{"compound": "Sc5InN6", "space_group": "Cmmm", "system": "+2% biaxial strain in the (100) plane", "method": "AM05", "average electron effective mass [m_0]": 0.26}